CdMg2Zn2STe4 (Cm) by MACE-MPA-0 (machine-learned potential) => volume 31 Å³ per atom